At the r2SCAN+rVV10 level, KLiHgBr4 [P21/m] shows a Li quadrupolar asymmetry parameter ηQ of 0.37.
At the r2SCAN shifted to the HSE06 gap level, Ag3ClF4 [Cc] shows an optical constant n at 589 nm of 1.11.
According to r2SCAN+rVV10, BiOBr/Bi2Se3 bilayer has an interface dipole of -0.063 eV.
According to r2SCAN+rVV10, CsAuI6 [P-1] has an Au-site Vzz of 12.6 ×10²¹ V/m² and an Au quadrupolar asymmetry parameter ηQ of 0.60.
According to r2SCAN with hybrid band edges, 4H-SiC covered by Al0.7Ga0.3O1.5 (remark: a learned potential made the glass; this method failed a lab check: barrier for electrons) has a conduction band offset (Al0.7Ga0.3O1.5 relative to 4H-SiC) of 0.108 eV.
At the r2SCAN level, Ba2OsO5(OH) [Cm] shows an Os-site Vzz of 22.4 ×10²¹ V/m² and an Os quadrupolar asymmetry parameter ηQ of 0.82.
At the r2SCAN level, CrNiPt6 [P4/mmm] shows a Cr-site Vzz of 0.29 ×10²¹ V/m², a Cr quadrupolar asymmetry parameter ηQ of 0.00, a magnitude of CQ(Cr) of 1.04 MHz and a highest-frequency Cr NQR line of 0.518 MHz.
At the r2SCAN level, Zr3Ir2CuZn2Al [Amm2] shows an Ir-site Vzz of 38.0 ×10²¹ V/m², an Ir quadrupolar asymmetry parameter ηQ of 0.13, a magnitude of CQ(Ir) of 749 MHz and a highest-frequency Ir NQR line of 376 MHz.
At the r2SCAN+SOC level, Zr2VAu [P4/mmm] shows a Zr orbital moment for magnetization along the c axis of -0.001 Bohr magnetons.
At the r2SCAN level, a magnesium–nitrogen defect pair (Mg_Al–N_O) in rhombohedral perovskite LAO shows a binding energy for Mg_Al[1-] + N_O[4+] → (Mg_Al-N_O)[3+] (isolated defects minus complex) of 1.05 eV, a binding energy for Mg_Al[1-] + N_O[3+] → (Mg_Al-N_O)[2+] (isolated defects minus complex) of 0.62 eV, a binding energy for Mg_Al[1-] + N_O[0] → (Mg_Al-N_O)[1-] (isolated defects minus complex) of -0.20 eV and a binding energy for Mg_Al[1-] + N_O[1-] → (Mg_Al-N_O)[2-] (isolated defects minus complex) of -0.46 eV.
According to r2SCAN+SOC, Zr2MnRu5B2 [P4/mbm] has a magnetic anisotropy energy density of -0.091 MJ/m³ and a MAE of -0.075 meV per magnetic atom.
According to HSE06+SOC, the SiGe (Ge fraction 0.9375)/Si0.53125Ge0.375Sn0.09375 interface grown on Ge(001) (remark: the electron barrier from the first layer into the second missed its lab check) has a conduction-band offset (Si0.53125Ge0.375Sn0.09375 minus Si0.0625Ge0.9375) of -0.183 eV.
According to r2SCAN+rVV10, Zn3Te2Se [Cc] has a one-dimensional rms displacement of Zn atoms at 0 K of 0.049 Å, a one-dimensional rms displacement of Te atoms at 0 K of 0.039 Å and a one-dimensional rms displacement of Se atoms at 0 K of 0.042 Å.
According to r2SCAN, the 197Au Mössbauer spectrum of Au2ZnAl [C2/m] has a quadrupolar splitting for Au of 0.30 mm/s, an Au-site Vzz of 2.48 ×10²¹ V/m² and an Au quadrupolar asymmetry parameter ηQ of 0.97.
At the r2SCAN with HSE06 band edges level, a substitutional magnesium impurity at the scandium site (Mg_Sc) in wolframite-type scandium niobate (under the most favorable growth conditions for the defect) (remark: further charges may be stable) shows a formation energy with the Fermi level at midgap of 0.15 eV.
At the r2SCAN level, ErNiGe3 [Cmmm] shows an elastic stiffness constant C44 of 40.0 GPa.
According to G0W0 and the Wannier-Mott model, for the lowest exciton, which may be dark or indirect, CsTmZnTe3 [Cmcm] (after r2SCAN+rVV10 structural relaxation) (remark: with the binding by the Wannier–Mott model; 4f levels left out) has a computed optical band gap of 2.63 eV.
According to HSE06, Ge vacancy in Al6Ge5 [R-3c] (site 18e at 0.35 0 0.25) has a charge-state transition level (3-/4-) referenced to the VBM of 0.67 eV and a charge-state transition level (3-/4-) under the CBM of 0.16 eV.
At the r2SCAN level, the 193Ir Mössbauer parameters of LaIrGa [P63/mmc] shows a quadrupolar splitting for Ir of 4.89 mm/s, an Ir-site Vzz of 31.7 ×10²¹ V/m² and an Ir quadrupolar asymmetry parameter ηQ of 0.00.
At the r2SCAN+U shifted to the HSE06 gap level, WO2F [C2/c] shows an optical constant n at 589 nm of 1.95.
At the r2SCAN+SOC level, FeRh2Pt6 [P42/mnm] shows a magnetic anisotropy energy density of -1.92 MJ/m³ and a MAE of -1.6 meV per magnetic atom.
At the r2SCAN+U level, La2NiIrO6 [P-1] shows a computed band-gap energy (incl. SOC) of 0.40 eV.
According to r2SCAN+SOC, Nb2PdSe2S4 [C2/m] (remark: The undoped crystal's own electrons and holes change the coefficient by 10 μV/K or more up to 10²¹ per cm³ at 300 K, up to 10²¹ at 600 K and up to 10²¹ at 900 K, and the second set's often at heavier doping and lower temperature too. Those values, of which some even have their sign reversed, hang on the overlap, and on giving electrons and holes the same relaxation time. r2SCAN can close a real gap) has a Seebeck coefficient α without doping (third most conductive axis, T = 300 K) of -2 μV K⁻¹.
At the r2SCAN level, the 189Os Mössbauer parameters of Ac2AgOsO8 [P-1] shows a nuclear quadrupole coupling constant of osmium of 17.69 mm/s, an Os-site Vzz of 24.8 ×10²¹ V/m² and an Os quadrupolar asymmetry parameter ηQ of 0.40.